Relaxed structures from a DFT study of these cases:
- MoCl5 adsorbed on a full inhibitor layer of pyridine (bound by pyridine → C5H4N* + ½ H2; 4.2 per nm²) on bare Pt(111)
- the reaction MoCl5 → MoCl4* + Cl* at a full inhibitor layer of pyridine (bound by pyridine → C5H4N* + ½ H2; 4.2 per nm²) on bare Pt(111)
- the reaction [C5H4N]* + MoCl5 → Cl* + [C5H4N]MoCl4* at a full inhibitor layer of pyridine (bound by pyridine → C5H4N* + ½ H2; 4.2 per nm²) on bare Pt(111)
- MoCl5 adsorbed on a full inhibitor layer of pyridine (bound by pyridine → C5H4N* + ½ H2; 4.2 per nm²), less one molecule per cell, on bare Pt(111)
- the reaction MoCl5 → MoCl4* + Cl* at a full inhibitor layer of pyridine (bound by pyridine → C5H4N* + ½ H2; 4.2 per nm²), less one molecule per cell, on bare Pt(111)

They can include metastable forms and reference structures, such as a clean host or a free molecule. Learned potentials proposed many of the starting structures, and made any amorphous part.

A slab (C30H24N6Pt100), relaxed in r2SCAN+rVV10 with the first 50 atoms held:
160
Lattice="13.878 0 0 -6.939 12.0187 0 0 0 25" pbc="T T F"
Pt 0 1.602 6
Pt 2.776 1.602 6
Pt 5.551 1.602 6
Pt 8.327 1.602 6
Pt 11.102 1.602 6
Pt -1.388 4.006 6
Pt 1.388 4.006 6
Pt 4.163 4.006 6
Pt 6.939 4.006 6
Pt 9.715 4.006 6
Pt -2.776 6.41 6
Pt 0 6.41 6
Pt 2.776 6.41 6
Pt 5.551 6.41 6
Pt 8.327 6.41 6
Pt -4.163 8.814 6
Pt -1.388 8.814 6
Pt 1.388 8.814 6
Pt 4.163 8.814 6
Pt 6.939 8.814 6
Pt -5.551 11.217 6
Pt -2.776 11.217 6
Pt 0 11.217 6
Pt 2.776 11.217 6
Pt 5.551 11.217 6
Pt 1.388 0.801 8.266
Pt 4.163 0.801 8.266
Pt 6.939 0.801 8.266
Pt 9.715 0.801 8.266
Pt 12.49 0.801 8.266
Pt 0 3.205 8.266
Pt 2.776 3.205 8.266
Pt 5.551 3.205 8.266
Pt 8.327 3.205 8.266
Pt 11.102 3.205 8.266
Pt -1.388 5.609 8.266
Pt 1.388 5.609 8.266
Pt 4.163 5.609 8.266
Pt 6.939 5.609 8.266
Pt 9.715 5.609 8.266
Pt -2.776 8.012 8.266
Pt 0 8.012 8.266
Pt 2.776 8.012 8.266
Pt 5.551 8.012 8.266
Pt 8.327 8.012 8.266
Pt -4.163 10.416 8.266
Pt -1.388 10.416 8.266
Pt 1.388 10.416 8.266
Pt 4.163 10.416 8.266
Pt 6.939 10.416 8.266
Pt 8.324 0.014 10.494
Pt 1.409 2.393 10.506
Pt 4.186 2.441 10.526
Pt 9.712 2.389 10.516
Pt -2.767 4.806 10.477
Pt 0.022 4.776 10.461
Pt 8.312 4.801 10.493
Pt -1.367 7.201 10.468
Pt 1.45 7.183 10.513
Pt 6.906 7.176 10.51
Pt -4.153 7.252 10.518
Pt -5.529 9.616 10.51
Pt -2.766 9.646 10.492
Pt 0.059 9.598 10.506
Pt 5.541 9.581 10.505
Pt -1.4 12.013 10.531
Pt 4.184 12.012 10.533
Pt 6.931 11.994 10.533
Pt 2.813 0.049 10.588
Pt 6.974 2.425 10.623
Pt 12.464 2.371 10.56
Pt 2.834 4.839 10.597
Pt 5.54 4.796 10.605
Pt 2.806 9.561 10.555
Pt 4.195 7.191 10.725
Pt 9.752 4.043 12.725
Pt -0.031 6.364 12.719
Pt 8.407 6.42 12.728
Pt -1.35 8.76 12.707
Pt 7.008 8.797 12.722
Pt 2.77 11.189 12.708
Pt 5.574 1.533 12.78
Pt 0.041 1.625 12.807
Pt -1.352 4.026 12.79
Pt 1.361 4.019 12.751
Pt -2.736 6.381 12.779
Pt 1.38 8.816 12.848
Pt -5.538 11.215 12.779
Pt 0.007 11.186 12.777
Pt 5.624 11.237 12.835
Pt 2.783 1.55 12.873
Pt 8.347 1.534 12.93
Pt 11.162 1.684 12.879
Pt 6.974 3.916 12.909
Pt -4.12 8.779 12.858
Pt 4.141 3.981 13.001
Pt 5.597 6.414 13.015
Pt 4.219 8.828 13.014
Pt -2.734 11.164 12.961
Pt 2.736 6.419 13.066
C 9.108 1.267 14.718
C 6.465 5.982 14.73
N 10.423 1.591 14.782
N 3.062 2.15 14.794
C 3.798 3.289 14.81
N 6.988 4.731 14.78
C 1.902 6.915 14.783
N 1.376 8.166 14.769
N -3.684 9.294 14.785
C 4.549 9.579 14.808
C -2.96 10.438 14.769
N 5.347 10.676 14.772
H 13.495 0.034 15.695
H 0.359 9.709 15.671
H 2.084 0.619 15.754
H 7.411 0.598 15.838
H 7.995 3.251 15.79
H 9.407 7.675 15.785
H 6.227 7.813 15.816
C 0.758 8.713 15.822
C 8.444 0.917 15.901
C 2.666 1.52 15.905
C 11.062 1.755 15.945
H 12.092 2.084 15.876
C 7.594 4.25 15.871
C 6.593 6.799 15.863
C -3.904 8.59 15.902
C 5.888 11.217 15.869
H 2.119 5.138 15.962
C 1.762 6.157 15.952
C -2.434 10.916 15.975
H -1.858 11.833 15.963
C 4.174 3.809 16.055
H 4.736 4.732 16.096
H 3.528 8.223 16.127
C 4.171 9.088 16.065
C 7.701 5.008 17.022
C 7.198 6.308 17.008
C 0.634 8.008 17.004
C 9.107 1.034 17.113
C 10.42 1.501 17.144
C 1.134 6.708 17.058
C -3.409 9.033 17.116
C -2.663 10.21 17.145
C 5.582 10.725 17.124
C 3.015 2.005 17.151
C 3.787 3.162 17.219
C 4.685 9.665 17.216
H 0.12 8.457 17.843
H 8.195 4.589 17.889
H 7.291 6.945 17.881
H 8.597 0.786 18.037
H 2.695 1.476 18.039
H 1.023 6.115 17.959
H -3.598 8.457 18.011
H 6.022 11.178 18.003
H 10.952 1.636 18.076
H -2.258 10.576 18.083
H 4.077 3.571 18.181
H 4.403 9.266 18.185
